cubic C (carbon) (space group No. 227), K$_{\mathrm{i}}$ migration, path: the lowest for long-range travel, charge +1 by DD-r2SCAN (remark: the same calculation in r2SCAN missed its lab check) -> ΔP$_{min}$, lowest principal value of the transition-state elastic dipole tensor less the orientational average of the ground-state one (P > 0 for expansion) -31.8 eV, intermediate principal component of the activation elastic dipole, saddle point minus orientation-averaged ground state (positive if it expands the crystal) -26.6 eV, maximum eigenvalue of the elastic dipole difference P$_{saddle}$ − ⟨P$_{gs}$⟩, with ⟨ ⟩ the average over orientations (positive = expansive) 76.4 eV
tetragonal Hf$_{2}$GaSb$_{3}$ (space group No. 115), r2SCAN structure by LAK -> v$_{F}$ (Fermi-surface average) 7.48 ×10⁵ m/s
SiCl$_{2}$(CH$_{3}$)$_{2}$ on the (0001) surface of ruthenium by detailed balance with unit sticking on r2SCAN+rVV10//rev-vdW-DF2 (remark: the same calculation in rev-vdW-DF2 missed its lab check on binding energies) -> log10 k$_{des}$ (s⁻¹) at 200 °C 7.1, log10 k$_{des}$ (s⁻¹) at 300 °C 8.6, log10 k$_{des}$ (s⁻¹) at 400 °C 9.7
Ta(CH3C(CH2)(CH3)N)(N(CH3)2)3 adsorbed on N-terminated ε-TaN(10-11) by rev-vdW-DF2 -> longest C–N bond in the adsorbed species 1.49 Å
cleavage of the CH$_{3}$CF$_{2}$–F bond in gas-phase CH$_{3}$CF$_{3}$, parent molecule: 1,1,1-trifluoroethane by CCSD(T)//ωB97X-D3(BJ) (remark: not checked against measurements) -> bond cleavage energy at 0 K 5.45 eV
amorphous indium zinc oxide with an atomic In:Zn ratio of 5:1, Zn atom (bonded to 4 O; 3.73 Å from the defect) at an O vacancy holding two H (charge 0; as two H on metals; the missing O was bonded to 3 In; nearest metals In at 2.0 Å, In at 2.1 Å, In at 2.3 Å, In at 2.8 Å and In at 3.3 Å) by r²SCAN (remark: not checked against measurements; a learned potential made the glass; with the core hole its sign may differ) -> initial-state Zn 1s core-level binding energy shift relative to the Zn average in the defect-free film 0.08 eV, initial-state zinc 1s core-electron binding energy minus that of the same atom without the defect 0.06 eV
the gas-phase reaction Nb(NtBu)(OMe)3 → Nb(NtBu)(OMe)2 + OMe by ωB97M-V//PBE0-D3(BJ) (remark: not checked against measurements) -> BDE at 298 K 434.6 kJ/mol, ΔG (298 K, 1 bar) 376 kJ/mol, ΔG (500 K, 1 bar) 335 kJ/mol, ΔG (700 K, 1 bar) 294 kJ/mol
α-cristobalite SiO2(101) with 4.9 Si-H per nm², surface O atom (bonded to 2 Si; level with the surface's top heavy atom; one of 4 alike) by r2SCAN+rVV10 -> min. O-Si bond distance 1.61 Å, largest bond length d(O–Si) 1.62 Å
surface reaction cyclo[C(CH$_{3}$)CH$_{2}$CH$_{2}$CH$_{2}$CH$_{2}$](ads) → cyclo[C(CH$_{3}$)CH$_{2}$CH$_{2}$CH$_{2}$CH](ads) + H(ads) on PtSi(011) (Si termination, b < a < c setting) by harmonic transition-state theory on RPBE//rev-vdW-DF2 -> log10 of the rate constant of the forward reaction in s⁻¹ at 200 °C 2.6, log10 of the rate constant of the forward reaction in s⁻¹ at 300 °C 4.5, log10 of the rate constant of the forward reaction in s⁻¹ at 400 °C 5.8, log10 k$_{b}$ (s⁻¹ per site, unit coverages) at 300 °C 1.4
cubic NiSi$_{2}$ (nickel disilicide) (space group No. 225), Si$_{\mathrm{i}}$ center by PBEsol + transition-state theory with r2SCAN vibrations (remark: the same calculation in r2SCAN missed its lab check on diffusion in compounds; its lowest form is Si on Ni's site plus Ni interstitial) -> base-10 logarithm of the defect diffusivity in cm²/s at 300 °C -9.1
the Σ3 (112)[1-10] symmetric tilt grain boundary in rock-salt HfN by r²SCAN (remark: not checked against measurements) -> work of separation (W$_{sep}$) 3.23 J/m2
GaN (gallium(III) nitride) (space group No. 186), ordered substitutional alloy with In occupying 1/6 of the Ga sites, wurtzite structure, neutral Ga5InN6 cell of symmetry P31m, in shear on (10-10) along [-12-10], other stresses relaxed by r²SCAN -> ε$_{⊥}$ (normal to the slip plane) at shear strain γ = 21% 2.5 %, ε$_{⊥}$ (normal to the slip plane) at shear strain γ = 24.5% 3.1 %, ε$_{⊥}$ (normal to the slip plane) at shear strain γ = 28% 3.7 %, ε$_{⊥}$ (normal to the slip plane) at shear strain γ = 31.5% 4.2 %
an N dangling bond (backed by two Si and one Ga) near the interface of Si3N4 on the polar faces of Al0.25Ga0.75N, 1.1 Å into the amorphous Si3N4 from interface 1, the metal face, (0001), of Al0.25Ga0.75N against Si3N4, total charge 0, reaction: N-H + H′2 → N-H′ + HH′ by r2SCAN+rVV10 (remark: one path at one site in one model; an end point may not be fully relaxed; more than one step, with one saddle converged; not checked against measurements) -> reverse barrier 1.82 eV
the gas-phase dissociative electron attachment e⁻ + RuCl2Br → RuCl2⁻ + Br by ωB97M-V//ωB97X-D3(BJ) (remark: not checked against measurements) -> minimum energy thermochemically required for the reaction at 0 K -1.00 eV
gas-phase dissociative ionization e⁻ + InH3(OMe2) → InH2(OMe2)⁺ + H + 2 e⁻ by B2GP-PLYP-D3(BJ)//ωB97X-D3(BJ) (remark: not checked against measurements) -> minimum energy thermochemically required for the reaction at 0 K 8.54 eV
antipolar orthorhombic (Pbca) ZrO2 with Sb on 18.8% of the cation sites and compensating vacancies on 4.69% of the O sites, stress-free, one quasi-random Zr26Sb6O61 cell by r2SCAN+rVV10 (remark: a more distorted form of the stress-free antipolar phase is lower) -> mean net Bader charge of Sb 1.99 e, mean net Bader charge of Zr 2.68 e, mean net Bader charge of O -1.34 e
the gas-phase ligand exchange MoOCl3 + BH3 → MoH(O)Cl2 + BH2Cl by ωB97M-V//ωB97X-D3(BJ) -> ratio of the Eckart tunneling-corrected to the uncorrected rate constant for the highest TS at 100 °C 1, ratio of the Eckart tunneling-corrected to the uncorrected rate constant for the highest TS at 200 °C 1, ratio of the Eckart tunneling-corrected to the uncorrected rate constant for the highest TS at 300 °C 1, ratio of the Eckart tunneling-corrected to the uncorrected rate constant for the highest TS at 400 °C 1
aminated monoclinic-phase HfO$_{2}$(001) whose surface holds 3.8 bridging NH$_{2}$ and 3.8 bridging OH per nm², etch step *Hf + *OH + HBr(g) → *Hf-Br + H2O(g) (HBr turning OH into H2O), 1.06 nm² cell by ωB97M-V//r2SCAN+rVV10 (remark: not checked against measurements; a lower path may exist; the surface is metastable, as it has a lower form) -> ΔE‡ relative to the adsorbed state 0.15 eV, transition-state energy relative to the separated reactants -0.08 eV
initially bare α-MoO$_{3}$(010) with 10.8 × 10¹⁴ O atoms/cm² each replaced by 2 F, 1.29 nm² cell by HSE06//r2SCAN+rVV10 (remark: a rebuilt layer, which a real surface needn't reach; the slab may be too thin) -> valence band maximum of the slab's upper half relative to vacuum -9.35 eV, LUMO level of the upper half of the slab relative to vacuum -5.97 eV
cubic W (tungsten) (space group No. 229), in tension along [211], other stresses relaxed by r²SCAN -> true tensile stress at 15% strain 32.0 GPa, true tensile stress at 16.2% strain 32.1 GPa, true tensile stress at 17.5% strain 32.0 GPa, true tensile stress at 18.8% strain 31.1 GPa, true tensile stress at 20% strain 27.5 GPa
non-crystalline In$_{2}$O$_{3}$, O atom (neighbours In at 2.10 Å (which has 6 O), In at 2.12 Å (6 O), In at 2.17 Å (6 O), In at 2.21 Å (5 O)), defect-free, quenched sample 1, 1 eV broadening, energy scale calibrated to ZnO's measured peak by LAK with a full core hole on r2SCAN geometries (remark: not checked against measurements; a learned potential made the glass) -> O K-edge XAS peak cross-section (1st of 2 peaks) 1.14 Mb, absolute height of the 2nd of 2 peaks in the oxygen K-edge absorption spectrum 0.75 Mb
ionizing collision of an electron with a free In(O)H molecule producing InO + H⁺ + 2e by B2GP-PLYP-D3(BJ)//ωB97X-D3(BJ) (remark: not checked against measurements) -> minimum energy thermochemically required for the reaction at 0 K 16.09 eV
amorphous InGaZnO4 of low density (4.75 g/cm³), O atom (of a hydroxyl; neighbours In at 2.23 Å (which has 5 O), In at 2.26 Å (5 O), Zn at 2.37 Å (4 O); H at 0.966 Å; 0.97 Å from the defect) at interstitial H (charge +1; as a hydroxyl; nearest metals In at 2.7 Å, In at 2.8 Å, Zn at 2.9 Å, In at 3.2 Å and In at 3.6 Å), 1 eV broadening, energy scale calibrated to ZnO's measured peak by LAK with a full core hole on r2SCAN geometries (remark: such values missed their lab check; a learned potential made the glass; includes a lasting rearrangement of the glass) -> oxygen K-edge XAS onset (0.25 Mb cross-section threshold) 532.57 eV, centre of gravity of the oxygen K-edge X-ray absorption spectrum over 528–548 eV 538.67 eV, O K-edge XAS peak position (1st of 3 peaks) 534.4 eV, O K-edge photoabsorption peak location (no. 2 of 3) 539.0 eV, hν at O K-edge XAS peak 3 of 3 541.3 eV
the gas-phase ion-pair formation e⁻ + RuMe(CO) → RuMe⁻ + CO⁺ + e⁻ by B2GP-PLYP-D3(BJ)//ωB97X-D3(BJ) (remark: not checked against measurements) -> minimum energy thermochemically required for the reaction at 0 K 15.71 eV